Task: estimate the DFT-PBE result for WTeReS9 (space group P3m1) (remark: doubtful: the average over energy may be far from the value at the Fermi level itself, and can even change the other way).
Answer: average DOS within approximately ±0.4 eV of the Fermi level 0.468 states/eV per atom

Task: estimate the PBE+D3(BJ) result for Ca3AsTaO7 (space group I4mm).
Answer: average DOS within approximately ±0.4 eV of the Fermi level 0.055 states/eV per atom

Task: estimate the DFT-PBEsol result for HfZr5N6 (space group P-6m2) (+2% biaxial strain in the (10-10) plane, other dimensions held).
Answer: average DOS within approximately ±0.4 eV of the Fermi level 0.290 states/eV per atom, strain energy 18.00 meV per atom and direction-averaged in-plane stress σ_ip (positive for tension) 12.01 GPa

Task: estimate the DFT-PBE result for Ni8In3Bi (space group P-6m2).
Answer: average DOS within approximately ±0.4 eV of the Fermi level 0.750 states/eV per atom